Simulation summary

According to r2SCAN+rVV10, Sn4S6TeSe in R3m (remark: doubtful: it includes the strain energy of another functional's geometry) has a formation energy per atom of -0.49 eV per atom.
According to r2SCAN meta-GGA, trigonal Al1 Ga3 N6 Sc2 in P3m1 (remark: doubtful: it includes the strain energy of another functional's geometry) has a formation energy per atom of -1.02 eV per atom.
At the DFT (PBEsol) level, TiGeSi in C2/c (remark: doubtful: it includes the strain energy of another functional's geometry) shows a formation energy per atom of -0.57 eV per atom.
At the r2SCAN meta-GGA level, W2HfSnS8 in C2/m shows a formation energy per atom of -0.83 eV per atom.
According to WC, chalcopyrite CdSiAs2 in I-42d has a formation energy per atom of -0.10 eV per atom. Experimentally, it has a formation enthalpy of -74.5 kJ/mol.
According to DFT-LDA, AlGaAs2 in Cm has a formation energy per atom of -0.38 eV per atom.
At the DFT-LDA level, Na4Ag2SbAs in Amm2 shows a formation energy per atom of -0.38 eV per atom.
According to SevenNet-0 (machine-learned potential), Sc4In2O9 in Cm has a formation energy per atom of -2.84 eV per atom.
According to DFT (PBEsol), cubic Cs1 I6 Pt1 Rb1 in F-43m has a formation energy per atom of -1.02 eV per atom.
According to DFT (PBE), orthorhombic Ge1 Ni1 Ti1 in Pnma (remark: doubtful: it includes the strain energy of another functional's geometry) has a formation energy per atom of -0.67 eV per atom.
At the MACE-MPA-0 (machine-learned potential) level, cubic C3 N1 Nb4 in Pm-3m shows a formation energy per atom of -0.67 eV per atom.
According to LAK, zuktamrurite (FeP2) (remark: doubtful: it includes the strain energy of another functional's geometry) has a formation energy per atom of -0.13 eV per atom. In experiments on it, the formation enthalpy is -42 kcal/mol (298 K).
At the DFT-LDA level, gamma-Ca3P2O8 (remark: doubtful: it includes the strain energy of another functional's geometry) shows a formation energy per atom of -3.20 eV per atom. As measured, Ca3P2O8 (trigonal, R3c) has a formation enthalpy of -4125 kJ/mol.
At the PET-OMAD-S (machine-learned potential) level, orthorhombic Ag2 Hg1 Sr1 in Cmcm shows a formation energy per atom of -0.29 eV per atom.
According to DFT (PBE), LiS in P63/mmc has a formation energy per atom of -0.94 eV per atom.
According to DFT (PBEsol), tetragonal Ge1 N4 Si2 in I-42d (remark: doubtful) has a formation energy per atom of -0.76 eV per atom.